First-principles data

Mg at the Σ5 (310)[001] symmetric tilt grain boundary in bcc Mo, substituting on the most open Mo site, one solute atom per 0.78 nm² by r²SCAN (remark: this method missed its lab check) => segregation energy from a substitutional site in bulk Mo (negative if bound) -0.23 eV